Simulation summary

compound & case & method & interatomic distance of the Ni-Ni pair the load elongates most, at 0% strain [angstrom] & distance from the center of the largest void to the nearest nucleus at 0% strain [angstrom] \\
\hline
Σ5 (310)[001] symmetric tilt grain boundary in CsCl-type NiAl & normal tension at 0 K, lateral dimensions held fixed, 112-site periodic bicrystal, 5.7 Å narrowest, boundaries 13 Å apart, 450 eV basis cutoff, strain taken against the clean bicrystal's length & r²SCAN & 2.36 & 2.1 \\